DFT results

Crystal  Case  Method  Remark  Result
(111) surface of silver carrying 3.5 F per nm² on the terrace  etch step *AgF + *F → AgF2(g) (the Ag is an adatom, and takes F from the terrace), surface area of 1.15 nm² per cell  r²SCAN+rVV10  not checked against measurements; the open-shell product is less sure  reaction energy to the separated products 3.63 eV; reaction energy of the product desorption step 3.74 eV; E_des (from the most stable adsorbed form found) 3.90 eV
the reaction N2H4* + I* → NH2NH* + HI* on N/Ti-terminated TiN(100)  -  RPBE//rev-vdW-DF2  not checked against measurements  energy of reaction with all species adsorbed separately 1.60 eV
clean p(2×2)-reconstructed Si(100) surface with asymmetric dimers  reaction Si3H8 → Si2H5* + SiH3*, A = 1.18 nm² per cell  optB88-vdW//r²SCAN+rVV10  not checked against measurements  reaction energy with the products still adsorbed, referenced to the separated reactants -2.48 eV
reaction Mo(C6H6)* + O* → Mo(cyclo[CCHCHCHCHCH])* + OH* on Mo(111)  -  r²SCAN+rVV10//rev-vdW-DF2  this method puts whole depositions too far uphill  energy of reaction with all species adsorbed separately 0.38 eV
clean W(110)  reaction [S]* + TaCl5 → Cl* + [S]TaCl4* at a full inhibitor layer of butanethiol (bound by BuSH → C4H9* + S* + ½ H2; 2.7 per nm²), A = 1.48 nm² per cell  rev-vdW-DF2//r²SCAN+rVV10  not checked against measurements; the separated products may be too high  ΔE_r for non-interacting reactants going to non-interacting products 3.21 eV
the reaction SiI2OH* → SiIOH* + I* on Si-terminated tetragonal WSi2(112)  -  optB88-vdW//rev-vdW-DF2  not checked against measurements  energy of reaction with all species adsorbed separately -0.40 eV
amorphous SiO2 with 4.1×10¹⁴ OH/cm²  reaction O-[C4H12NSi]* + Hf(OiPr)4 → O-Hf(OiPr)3* + [C4H12NSi]OiPr (Hf(OiPr)4 = tetraisopropoxohafnium) at a full inhibitor layer of bis(dimethylamino)dimethylsilane (bound by SiMe2(NMe2)2 + H* → SiC4H12N* + C2H7N; 2.1 per nm²), A = 1.45 nm² per cell  rev-vdW-DF2//r²SCAN+rVV10  not checked against measurements; one patch of a glass that a learned potential made; the slab has a lower form  reaction energy with the products still adsorbed, referenced to the separated reactants 0.42 eV; ΔE_r for non-interacting reactants going to non-interacting products -0.24 eV
adsorbate-free GaAs(110)  reaction Sn (adatom) + Ga (top layer) → Sn (top layer) + Ga (adatom) (an adatom's exchange into the top layer), A = 1.35 nm² per surface cell  rev-vdW-DF2//r²SCAN+rVV10  not checked against measurements  reaction energy ΔE -0.14 eV
β-Si3N4(0001) with 6.0 × 10^14 cm⁻² NH2 and 6.0 × 10^14 cm⁻² NH  etch step F2(g) → 2 F (near the surface, with no covalent bond to it), with none of the surface's bonds parted (the first reaction of F2 near the Si-N back bond of (*N)2SiF2; once the site has reacted with 1 HF; the site also has a dative bond to *NH2), surface area of 1.50 nm² per cell  r²SCAN+rVV10  not checked against measurements; its electronic state is in doubt  energy of reaction, separated reactants to product -1.51 eV
clean Ru(0001)  reaction toluidine → C7H8N* + H* (by C-H scission; toluidine = p-toluidine), A = 1.01 nm² per cell  rev-vdW-DF2//r²SCAN+rVV10  not checked against measurements  reaction energy with the products still adsorbed, referenced to the separated reactants -3.10 eV
amorphous HfO2 at zero adsorbate coverage  ligand transfer O* + TiF4 → O-TiF3* + F*, which hands F to a top Hf atom (originally bonded to 5 O), surface area of 1.19 nm² per cell  RPBE//r²SCAN+rVV10  not checked against measurements; one patch of a glass that a learned potential made  energy of reaction, separated reactants to product -0.94 eV; product energy relative to the isolated reactants, at the most favourable site found -1.99 eV
SiH2(CH3)2* dissociation into SiH2CH3* and CH3* on Cu(111)  -  rev-vdW-DF2  not checked against measurements  energy of reaction with all species adsorbed separately 0.49 eV
surface reaction NHNH_ads → NHN_ads + H_ads on single-crystal Rh(111)  -  RPBE//rev-vdW-DF2  not checked against measurements  energy of reaction with all species adsorbed separately -0.27 eV
reaction SiI* + H* → HI* + Si* on Si-terminated Mo3Si(110)  -  r²SCAN+rVV10//rev-vdW-DF2  not checked against measurements  energy of reaction with all species adsorbed separately 0.69 eV
low-k organosilicate glass (SiCOH) with a 1:3 CH3:Si ratio (Si30C10O55H30 supercell)  reaction Si-O + HCl → Si-Cl + H-O of one molecule with one Si-O bond, one scissile bond of 1.62 Å selected for a low-lying transition state, with 4 O around the target Si and 2 Si around the leaving O, whose other bond is at 122° to it  r²SCAN on r²SCAN+rVV10 geometries  the same calculation in r2SCAN+rVV10 missed its lab check on reaction energies; the glass is a bond-switching model  ΔE_r with respect to the isolated gas molecule and the empty glass host (exothermic if < 0) 0.46 eV
the reaction AlClI* → AlCl* + I* on Al-terminated θ-CuAl2(001)  -  rev-vdW-DF2  this method puts whole depositions too far uphill  energy of reaction with all species adsorbed separately 0.16 eV
dissociation of adsorbed N2H4 into adsorbed NH2NH and H on the Ir(111) surface precovered with 1.2 MeCp ligands per nm²  in-plane cell area 1.61 nm²  RPBE//rev-vdW-DF2  not checked against measurements  energy of reaction with all species adsorbed separately 0.13 eV
the reaction RuCp2* → Ru(cyclo[CCHCHCHCH])(Cp)* + H* on Ru/Si-terminated CsCl-type RuSi(110)  -  optB88-vdW//rev-vdW-DF2  this method puts whole depositions too far uphill  energy of reaction with all species adsorbed separately -0.88 eV
SiH3SiHSiH3* → SiH3SiH* + SiH3* on Si-terminated TaSi2(10-12)  -  optB88-vdW//rev-vdW-DF2  not checked against measurements; an adsorbate has partly split  energy of reaction with all species adsorbed separately -0.58 eV
cleavage of hydrogen from surface-bound CH3CCH2, with CH3CCH and H both staying adsorbed, on Al3Ti(110) terminated by aluminum  -  optB88-vdW//rev-vdW-DF2  not checked against measurements  energy of reaction with all species adsorbed separately -0.17 eV
Ti(C6H6)2(a) → Ti(C6H6)(a) + C6H6(a) on the Si-terminated (111) surface of TiSi2 with the C54 structure  -  RPBE//rev-vdW-DF2  this method puts whole depositions too far uphill  energy of reaction with all species adsorbed separately -1.67 eV
CHCCHC + O → CCHCC + OH reaction with all species adsorbed on Co(0001)  -  r²SCAN+rVV10//rev-vdW-DF2  not checked against measurements; its magnetic state may differ from rev-vdW-DF2's  energy of reaction with all species adsorbed separately 0.37 eV
the reaction CH3CH(O)CH2NCH2* → CH3CH(O)CH2NCH* + H* on Ni-terminated δ-Ni2Si(100) (axes b < a < c)  -  rev-vdW-DF2  not checked against measurements  energy of reaction with all species adsorbed separately 0.06 eV
the reaction CpH* → (Cp)* + H* on N-terminated ε-TaN(10-11)  -  RPBE//rev-vdW-DF2  not checked against measurements  energy of reaction with all species adsorbed separately -0.47 eV
cyclo[CCCHCHCH](ads) → CCHCHCHC(ads) on the Si-terminated (111) surface of NiSi2  -  r²SCAN+rVV10//rev-vdW-DF2  not checked against measurements; the surface itself rearranges  energy of reaction with all species adsorbed separately 1.43 eV
reaction Ni(tmeda)* → Ni(CH3N(CH2)CH2CH2N(CH3)CH3)* + H* on Al/Ni-terminated NiAl(110)  tmeda: tetramethylethylenediamine  optB88-vdW//rev-vdW-DF2  this method puts whole depositions too far uphill  energy of reaction with all species adsorbed separately 0.46 eV
fluorinated monoclinic ZrO2(-111), with 18.0 F per nm²  ligand transfer F* + HBr → Br* + HF, which hands Br to a top Zr atom (originally bonded to 5 F and 3 O), 1.33 nm² cell  r²SCAN+rVV10  not checked against measurements; the ligand ends on another atom; the starting site has a lower form; the surface is metastable, as it has a lower form  energy change of reaction, separated reactants to products after desorption 0.35 eV
dissociation of adsorbed SiCl3OH into adsorbed SiCl3 and OH on Si-terminated hexagonal MoSi2(10-11)  -  rev-vdW-DF2  not checked against measurements  energy of reaction with all species adsorbed separately -0.38 eV
non-crystalline InGaZnO4  reaction In-O + H2O → In-OH + H-O of one molecule with one In-O bond, lowest-lying among such bonds considered  r²SCAN+rVV10  this method missed its lab check on reaction energies; a learned potential made the glass; the search is unsure in glasses with a metal; the attacked bond doesn't fully break  ΔE_r with respect to the isolated gas molecule and the empty glass host (exothermic if < 0) -0.80 eV
cleavage of hydrogen from surface-bound CoH(PF3)3, with Co(PF3)3 and H both staying adsorbed, on CoSi2(111) terminated by silicon  -  rev-vdW-DF2  this method puts whole depositions too far uphill  energy of reaction with all species adsorbed separately -0.21 eV
otherwise bare Ge(001)-(2×1) strained +1.5% in plane  reaction H* + H* → H2(g) (recombinative desorption) at the two atoms of one dimer (Ge-H and Ge-H), A = 2.64 nm² per surface cell  r²SCAN+rVV10  not checked against measurements  reaction energy to the separated products 1.25 eV; reaction energy to the adsorbed products, before desorption 1.19 eV; E_des (product) 0.06 eV